DFT results

formula; space group; system; theory; theoretical minimum vertical band gap [eV]; expt.
orthorhombic PdS₂; -; sheet, 1 layer; r2SCAN meta-GGA; 1.882; -
hexagonal Na₃P; -; (0001) face, 4.4 Å film; DFT (PBE); 0.452; -
Li2ScInO4; I-4m2; (100) surface, 6.4 Å film; DFT (PBEsol); 2.940; -
Sn₃S₅Se; Cm; sheet, 2 layers; PBE+D3(BJ); 1.066; -
rock-salt LiF; -; (110) face, 12.9 Å film; HSE06@PBE; 8.046; bulk LiF (NaCl structure, Fm-3m): band gap = 13.6 eV
PbCd4S5; C2/m; (010) surface, 7.8 Å film; WC; 1.087; -
Ge₂PBr; Pmn2₁; sheet, 2 layers; DFT-LDA; 1.148; -
B1 NaBr; -; (110) face, 8.4 Å film; HSE06 hybrid DFT; 4.878; bulk NaBr (Fm-3m): band gap = 7.7 eV (single crystal)